Simulation summary

Crystal, Symmetry, Functional, Result
rhombohedral Zr2FeCo3, "R-3m, No. 166", DFT-r2SCAN, largest atomic moment 2.63 μB; magnetisation 0.71 T; size of the spin polarisation at Fermi level 7 %; lead of parallel spins over the best other order 21 meV per magnetic atom
tetragonal CaCu4Zn8, "I4/mmm, No. 139", DFT-r2SCAN, formation energy -0.18 eV/atom